First-principles data

Nb12Mn3Fe (Fm-3), element: Fe
functional: r2SCAN
range of the isomer shifts of ⁵⁷Fe's sites: 0.00 mm/s
quadrupole splitting of ⁵⁷Fe: 0.00 mm/s

YFe2Ge2 (I4/mmm), element: Fe
functional: r2SCAN
range of the isomer shifts of ⁵⁷Fe's sites: 0.00 mm/s
quadrupole splitting of ⁵⁷Fe: 0.05 mm/s